Simulation summary

Q: What does transition-state theory on r²SCAN+rVV10 (no better than guessing on published processes) give for the initial uptake of (1-ethyl-1,4-cyclohexadiene)(ethylbenzene)ruthenium with no inhibitor on bare ruthenium (0001) vs. F-terminated amorphous Al2O3 (7.2 F per nm²) (10 Pa precursor partial pressure) (remark: this method missed its lab check on sticking probabilities; first steps on ideal surfaces, not a film's selectivity; one patch of a glass that a learned potential made; the limits are for a further step that takes 1 s or no time; the slab has a lower form; this approach missed its lab check on selectivity; uptake on Ru(0001) may be too high; uptake on fluorinated Al2O3 is rough)?
A: The lower bound on log10 of the Ru(0001)-to-fluorinated-Al2O3 uptake rate ratio (150 °C) is 0.0 and the upper limit of the common logarithm of the uptake rate on Ru(0001) relative to fluorine-terminated Al2O3 at 150 °C is 15.2.